Br$_5$ClIrLi$_2$ (space group P1, #1) was studied in r²SCAN+D3(BJ), where its mean interatomic distance between bromine and its 3 nearest neighbouring atoms equals 2.606 Å.

Within HSE06+D3, Y6C3BrCl5 (space group Cm) is found to have a mean interatomic distance between bromine and its 3 nearest neighbouring atoms of 2.888 Å and a mean interatomic distance between chlorine and its 3 nearest neighbouring atoms of 2.745 Å.

Within rev-vdW-DF2, Mg4Ac4Ge4I3Br (space group Pm) is found to have a mean interatomic distance between bromine and its 3 nearest neighbouring atoms of 3.218 Å and a mean interatomic distance between iodine and its 3 nearest neighbouring atoms of 3.418 Å.